First-principles data

r2SCAN meta-GGA run on InAg2Ca5 (I4/mcm, No. 140) finished: ε2 at 3 eV excluding the intraband (Drude) term = 2.7, ε2 at 5 eV excluding the intraband (Drude) term = 3.9
r2SCAN meta-GGA run on ZrCuAu (I4mm) finished: unscreened Drude ħω_p = 2.86 eV, smallest eigenvalue of the unscreened plasma frequency tensor = 2.33 eV, lowest plasmon energy ħω_pl = 12.01 eV, solar absorptance of an opaque sample = 47 %, T_vis of a 10 nm film = 21 %, width of the photon-energy range with hyperbolic dispersion = 0.00 eV
r2SCAN meta-GGA run on Y2MnIr3 (P63/mmc) finished: distance between the nearest manganese and iridium atoms = 2.61 Å, distance between the nearest yttrium and iridium atoms = 3.02 Å
r2SCAN meta-GGA run on NpLi2F8 (I4/mmm, No. 139) finished: magnitude of the Np spin magnetic moment with spin-orbit coupling = 0.89 Bohr magnetons, total spin mag. moment incl. SO coupling = 0.94 μB per formula unit
r²SCAN+U run on K3Sr2WO6 (P-1) finished: valence band effective density of states Nv at 300 K = 1.5e+21 per cm³, energy separation to the next valence band of the same spin = 2.30 eV, energy separation between the spin-up and spin-down valence-band maxima = 2.31 eV
r²SCAN+rVV10 run on Ag4ICl8 (C2/m, No. 12) finished: formation energy from the elements = -0.52 eV per atom
r2SCAN meta-GGA run on Mg2Li2TeO6 (C2/m, No. 12) finished: hole effective mass mh* at 6° to the [101] axis = 1.4 mₑ, hole mass along the b-axis = 3.3 mₑ, hole effective mass mh* at 8° to the [10−1] axis = 9.4 mₑ
r2SCAN meta-GGA run on AuCa2P2 (C2/m, No. 12) (remark: metallic, and in good metals electrons carry most of the heat) finished: B/G = 2.31, longitudinal sound velocity = 4.53 km s⁻¹, transverse speed of sound = 2.37 km s⁻¹, vm = 2.66 km s⁻¹, θD = 283 K, minimal lattice thermal conductivity (k_min) = 0.66 W/(m·K)
r2SCAN meta-GGA run on InAu9Ag2 (P4/mmm, No. 123) finished: unscreened Drude ħω_p = 7.67 eV, smallest eigenvalue of the unscreened plasma frequency tensor = 7.60 eV, LSPR quality factor −ε′/ε″ (λ = 633 nm) = 3.8, solar absorptance of an opaque sample = 20 %, T_vis of a 10 nm film = 54 %, width of the photon-energy range with hyperbolic dispersion = 0.00 eV
r²SCAN+rVV10 run on MnSiTe3 (R-3, No. 148) finished: volume scaling exponent of the magnetic moment = 0.19, bulk modulus −V(∂P/∂V) = 24.5 GPa
HSE06 hybrid DFT run on ThSr2F8 (I4/mmm, No. 139) finished: calculated band-gap energy = 9.07 eV
r2SCAN meta-GGA run on PtNiFe4 (Pmmm, No. 47) finished: magnitude of the Fe spin magnetic moment with spin-orbit coupling = 3.05 Bohr magnetons, magnitude of the Ni spin magnetic moment with spin-orbit coupling = 0.90 Bohr magnetons, magnitude of the Pt spin magnetic moment with spin-orbit coupling = 0.42 Bohr magnetons, total spin mag. moment incl. SO coupling = 12.97 μB per formula unit
r2SCAN meta-GGA run on AuSrO2 (C2/m, No. 12) finished: conduction-band density-of-states effective mass = 1.3 mₑ, effective density of states for electrons at T = 300 K = 3.8e+19 per cm³, energy offset of the second conduction band from the first = 2.02 eV, hole mass = 1.6 mₑ, hole density-of-states effective mass = 2.4 mₑ, valence band effective density of states Nv at 300 K = 9.2e+19 per cm³
r²SCAN+U run on Sc2Co2Ca5O12 (C2, No. 5) finished: shear modulus of elasticity = 66.1 GPa, modulus of elasticity = 167 GPa, Poisson ratio = 0.26, density = 3.90 g/cm³, bulk modulus −V(∂P/∂V) = 112 GPa, elastic anisotropy (universal index) = 0.67
r²SCAN+U run on La4Co3CrO12 (P-1) finished: distance between the nearest cobalt and oxygen atoms = 1.92 Å, distance between the nearest chromium and oxygen atoms = 1.97 Å, distance between the nearest lanthanum and oxygen atoms = 2.41 Å
r2SCAN meta-GGA run on Hf4ZrMo (C2/m) finished: dip position in the reflection spectrum = 440 nm, reflectivity at the dip = 47 %
r²SCAN+U run on CaYMo2O6 (Pm) finished: calculated band-gap energy = 1.25 eV
HSE06 hybrid DFT run on La6CoSn2S14 (P3) finished: calculated band-gap energy = 3.03 eV
r²SCAN+rVV10 run on Bi2SnIn3 (C2/c, No. 15) finished: formation energy from the elements = 0.08 eV per atom
r²SCAN+rVV10 run on C14H12N2O4SZn (P-1, No. 2) finished: splitting of the top two valence bands = 0.09 eV
r2SCAN meta-GGA run on SrZn2SnGe (I4mm) finished: unscreened Drude ħω_p = 3.74 eV, smallest eigenvalue of the unscreened plasma frequency tensor = 2.89 eV, lowest plasmon energy ħω_pl = 12.92 eV, solar absorptance of an opaque sample = 46 %, T_vis of a 10 nm film = 18 %, width of the photon-energy range with hyperbolic dispersion = 0.00 eV
r2SCAN meta-GGA run on AuSc4SiN (Cmcm, No. 63) finished: unscreened Drude ħω_p = 1.30 eV, lowest plasmon energy ħω_pl = 13.76 eV, solar absorptance of an opaque sample = 51 %, T_vis of a 10 nm film = 25 %, width of the photon-energy range with hyperbolic dispersion = 0.00 eV, avg. Im ε_inter for λ from 800 to 2500 nm = 25
r2SCAN meta-GGA run on SrCu4Ag8 (I4/mmm) finished: principal component of the electric field gradient at the copper site = 3.12 ×10²¹ V/m², asymmetry parameter η of the Cu EFG tensor = 0.79, absolute value of eQV_zz/h at the copper nucleus = 16.6 MHz, Cu NQR frequency ν_NQR (highest line) = 9.11 MHz
r2SCAN meta-GGA run on Pd3Ca (I4/mmm, No. 139) finished: N(EF) = 0.65 per eV per atom
r²SCAN+U+rVV10 run on CrMg3Br8 (C2/m, No. 12) finished: me* = 3.90 mₑ
r²SCAN+rVV10 run on 3R-Nb2CS2 finished: average Bader volume of Nb = 11.4 Å³, average Bader volume of C = 12.0 Å³, average Bader volume of S = 22.6 Å³
r2SCAN meta-GGA run on CaAgS2O8 (P-1, No. 2) finished: me* = 8.20 mₑ
r2SCAN meta-GGA run on NaTiO(AsO4) (P21/c) finished: formation energy from the elements = -2.32 eV per atom
r2SCAN meta-GGA run on SnNb6Ta (Pm-3, No. 200) finished: ε2 at 0.5 eV excluding the intraband (Drude) term = 131, ε2 at 0.75 eV excluding the intraband (Drude) term = 92, ε2 at 1 eV excluding the intraband (Drude) term = 66, ε2 at 1.25 eV excluding the intraband (Drude) term = 56, ε2 at 1.5 eV excluding the intraband (Drude) term = 41, ε2 at 2 eV excluding the intraband (Drude) term = 26
r2SCAN meta-GGA run on Ti4RhCu (P4/mmm) (remark: metallic, and in good metals electrons carry most of the heat) finished: electron thermal conductivity ke at 300 K (WF law) = 31 W/(m·K), B/G = 2.14, longitudinal sound velocity = 6.15 km s⁻¹, transverse speed of sound = 3.30 km s⁻¹, vm = 3.68 km s⁻¹, θD = 442 K, minimal lattice thermal conductivity (k_min) = 1.2 W/(m·K)
r2SCAN meta-GGA run on Au3V2Sb4 (P63/mmc, No. 194), 121Sb Mössbauer spectrum finished: average isomer shift relative to InSb = -0.81 mm/s
r2SCAN meta-GGA run on Au2CeNaP2 (P-3m1, No. 164) finished: P 3p orbital occupancy per atom = 4.0, centre of gravity of the occupied P 3p states with respect to the Fermi energy = -3.54 eV